1. gas-phase ion-pair formation e⁻ + Co(acac)(C4H6) → Co(acac)⁻ + 1,3-C4H6⁺ + e⁻, acac: acetylacetonato, ligand: butadiene: B2GP-PLYP-D3(BJ)//ωB97X-D3(BJ) (remark: not checked against measurements) thermochemical threshold energy at 0 K 10.25 eV
2. gas-phase dissociative ionization e⁻ + Ni(OH)(dmap) → Ni(OH) + dmap⁺ (rearranged) + 2 e⁻, dmap: 1-dimethylamino-2-propoxo: ωB97M-V//ωB97X-D3(BJ) (remark: not checked against measurements) thermochemical threshold energy at 0 K 8.74 eV
3. gas-phase dissociative ionization e⁻ + ScH(iPr)2 → ScH(iPr) + iPr⁺ + 2 e⁻: B2GP-PLYP-D3(BJ)//ωB97X-D3(BJ) (remark: not checked against measurements) thermochemical threshold energy at 0 K 10.03 eV
4. gas-phase dissociative electron attachment e⁻ + CrO2(OH)(OiPr) → CrO2(OiPr) + OH⁻: PBE0-D3(BJ)//ωB97X-D3(BJ) (remark: not checked against measurements; the double hybrid and the other functionals disagree) thermochemical threshold energy at 0 K 1.73 eV
5. the gas-phase dissociative electron attachment e⁻ + Ru(OMe)3 → Ru(OMe)2 + OCH3⁻: CCSD(T)//ωB97X-D3(BJ) (remark: not checked against measurements) thermochemical threshold energy at 0 K 1.36 eV
6. gas-phase dissociative electron attachment e⁻ + PdCl2(cod) → PdCl2⁻ + cod, cod: 1,5-cyclooctadiene: r2SCAN-D4//ωB97X-D3(BJ) (remark: not checked against measurements) thermochemical threshold energy at 0 K -0.77 eV
7. gas-phase dissociative electron attachment e⁻ + SiEt3Cl → SiEt2Cl + C2H5⁻: CCSD(T)//ωB97X-D3(BJ) (remark: not checked against measurements) thermochemical threshold energy at 0 K 4.04 eV
8. gas-phase ion-pair formation e⁻ + TaCl4(SMe) → TaCl4⁺ + SMe⁻ + e⁻: CCSD(T)//ωB97X-D3(BJ) (remark: not checked against measurements) thermochemical threshold energy at 0 K 8.12 eV
9. gas-phase dissociative electron attachment e⁻ + VH(vinyl)3 → VH(vinyl)2⁻ (rearranged) + C2H3: PBE0-D3(BJ)//ωB97X-D3(BJ) (remark: not checked against measurements) thermochemical threshold energy at 0 K 1.03 eV
10. gas-phase dissociative ionization e⁻ + BMe2(CH2SiMe3) → BMe(CH2SiMe3) + CH3⁺ + 2 e⁻: ωB97M-V//ωB97X-D3(BJ) (remark: not checked against measurements) thermochemical threshold energy at 0 K 14.22 eV
11. the gas-phase ion-pair formation e⁻ + Sn(MeCp)2 → Sn(MeCp)⁺ + MeCp⁻ + e⁻: B2GP-PLYP-D3(BJ)//ωB97X-D3(BJ) (remark: not checked against measurements) thermochemical threshold energy at 0 K 6.17 eV
12. the gas-phase dissociative electron attachment e⁻ + VEt3(OH) → VEt2(OH) + C2H5⁻: r2SCAN-D4//ωB97X-D3(BJ) (remark: not checked against measurements) thermochemical threshold energy at 0 K 2.49 eV
13. gas-phase dissociative ionization e⁻ + La(OH)(OEt)2 → La(OEt)2 + OH⁺ + 2 e⁻: CCSD(T)//ωB97X-D3(BJ) (remark: not checked against measurements) thermochemical threshold energy at 0 K 18.06 eV
14. gas-phase ion-pair formation e⁻ + Ti(CH2Ph)Cl3 → Ti(CH2Ph)Cl2⁺ (rearranged) + Cl⁻ + e⁻: ωB97M-V//ωB97X-D3(BJ) (remark: not checked against measurements) thermochemical threshold energy at 0 K 6.97 eV
15. the gas-phase ion-pair formation e⁻ + CoCp(NH3) → Co(NH3)⁺ + Cp⁻ + e⁻: CCSD(T)//ωB97X-D3(BJ) (remark: not checked against measurements; some of this molecule's thresholds have a large triples correction) thermochemical threshold energy at 0 K 8.13 eV
16. gas-phase EI fragmentation Sc(OAc)₃ + e⁻ → [OAc]⁺ (rearrangement ion) + Sc(OAc)₂ + 2e⁻: ωB97M-V//ωB97X-D3(BJ) (remark: not checked against measurements) thermochemical threshold energy at 0 K 13.40 eV
17. gas-phase dissociative electron attachment e⁻ + LaCp2(SH) → LaCp2 + SH⁻: ωB97M-V//ωB97X-D3(BJ) (remark: not checked against measurements) thermochemical threshold energy at 0 K 1.88 eV
18. the gas-phase ion-pair formation e⁻ + WCl5(NEt2) → WCl5⁻ + NEt2⁺ (rearranged) + e⁻: ωB97M-V//ωB97X-D3(BJ) (remark: not checked against measurements; far from the other functionals) thermochemical threshold energy at 0 K 3.43 eV
19. gas-phase dissociative ionization e⁻ + PdCp(NH2) → PdCp⁺ + NH2 + 2 e⁻: CCSD(T)//ωB97X-D3(BJ) (remark: not checked against measurements; some of this molecule's thresholds have a large triples correction) thermochemical threshold energy at 0 K 9.42 eV
20. the gas-phase dissociative electron attachment e⁻ + SeCl(OSiMe3) → Se(OSiMe3) + Cl⁻: PBE0-D3(BJ)//ωB97X-D3(BJ) (remark: not checked against measurements) thermochemical threshold energy at 0 K -0.83 eV
21. gas-phase ion-pair formation e⁻ + CoH(cod) → CoH⁻ + cod⁺ + e⁻, cod: 1,5-cyclooctadiene: PBE0-D3(BJ)//ωB97X-D3(BJ) (remark: not checked against measurements; a ground state's spin is unsure) thermochemical threshold energy at 0 K 9.38 eV
22. gas-phase dissociative electron attachment e⁻ + SeCl(NHtBu) → Se(NHtBu)⁻ + Cl: r2SCAN-D4//ωB97X-D3(BJ) (remark: not checked against measurements) thermochemical threshold energy at 0 K 1.29 eV
23. gas-phase dissociative ionization e⁻ + PtMe3(NH2) → PtMe3⁺ + NH2 + 2 e⁻: CCSD(T)//ωB97X-D3(BJ) (remark: not checked against measurements) thermochemical threshold energy at 0 K 9.15 eV
24. gas-phase dissociative ionization e⁻ + SnCl3(OMe) → SnCl3 + OCH3⁺ (rearranged) + 2 e⁻: CCSD(T)//ωB97X-D3(BJ) (remark: not checked against measurements) thermochemical threshold energy at 0 K 10.36 eV
25. gas-phase dissociative electron attachment e⁻ + Mg(SiMe3)Cl → MgCl⁻ + SiMe3: r2SCAN-D4//ωB97X-D3(BJ) (remark: not checked against measurements) thermochemical threshold energy at 0 K 0.79 eV
26. gas-phase dissociative ionization e⁻ + MoF₅(hmds) → MoF₅⁺ + hmds + 2 e⁻, hmds: bis(trimethylsilyl)amido: B2GP-PLYP-D3(BJ)//ωB97X-D3(BJ) (remark: not checked against measurements) thermochemical threshold energy at 0 K 12.86 eV
27. gas-phase dissociative electron attachment e⁻ + PMe2(NEtMe) → PMe(NEtMe) + CH3⁻: B2GP-PLYP-D3(BJ)//ωB97X-D3(BJ) (remark: not checked against measurements) thermochemical threshold energy at 0 K 2.90 eV
28. gas-phase dissociative electron attachment e⁻ + Sc(NH2)(OEt)2 → Sc(OEt)2 + NH2⁻: r2SCAN-D4//ωB97X-D3(BJ) (remark: not checked against measurements) thermochemical threshold energy at 0 K 3.53 eV
29. the gas-phase ion-pair formation e⁻ + Co(CO)2(NO)(PMe3) → Co(CO)(NO)(PMe3)⁻ + CO⁺ + e⁻: B2GP-PLYP-D3(BJ)//ωB97X-D3(BJ) (remark: not checked against measurements) thermochemical threshold energy at 0 K 15.05 eV
30. gas-phase dissociative electron attachment e⁻ + Co(CO)2(NO)(py) → Co(CO)2(py) + NO⁻, py: pyridine: PBE0-D3(BJ)//ωB97X-D3(BJ) (remark: not checked against measurements) thermochemical threshold energy at 0 K 1.75 eV
31. gas-phase dissociative ionization e⁻ + SeCl(NHtBu) → Se(NHtBu)⁺ + Cl + 2 e⁻: CCSD(T)//ωB97X-D3(BJ) (remark: not checked against measurements) thermochemical threshold energy at 0 K 10.17 eV
32. the gas-phase ion-pair formation e⁻ + SbH2(NiPr2) → SbH(NiPr2)⁺ + H⁻ + e⁻: CCSD(T)//ωB97X-D3(BJ) (remark: not checked against measurements) thermochemical threshold energy at 0 K 8.25 eV